formula & system & method & remark & isotropic ²⁹Si hyperfine coupling a [MHz] & axial ²⁹Si hyperfine coupling b (A∥ = a + 2b) [MHz] \\
\hline
diamond cubic silicon & S–vacancy pair, charge +1, spin 1/2, about Cs symmetry, nucleus: Si with 4 Si at 2.35 to 2.36 Å, 5.89 Å from the atom with the most spin & r2SCAN on HSE06 geometries & the isotropic part lacks core polarization & -12.7 & -1.80 \\